Simulation summary

We ran PET-MAD-S 1.6 (machine-learned potential) on K2SrZn2S4 in C2/m, no. 12 and found that its volume per atom is 25.8 Å^3/atom.

When CuTlS2 in P-4m2 is calculated with MACE-MPA-0 (machine-learned potential), the incompressibility is 52 GPa.

We ran LAK on Mo3P2 in P4/mbm and found that its ΔEf is -0.21 eV per atom.

We ran MS2 on AuGeSb in F-43m, no. 216 and found that its volume per atom is 22.7 Å^3/atom.

When In2ZrSnF10 in C2/m, no. 12 is calculated with DFT (PBEsol) (remark: doubtful), the direction-averaged hole mass mh (harmonic mean) is 1.331 m_e.

When YbRuSe3 in Pnma is calculated with SevenNet-0 (machine-learned potential) (remark: doubtful: it relaxed to a cell whose proportions differ from the given one's by over 8%), the ΔEf is -0.89 eV per atom.

We ran DFT (r2SCAN) on Mn2CoAl in F-43m, no. 216 and found that its largest local spin magnetic moment μ_spin is 3.621 μB.

We ran DFT (PBEsol) on Ba3MnO4 in R-3c, no. 167 and found that its largest local spin magnetic moment μ_spin is 2.584 μB.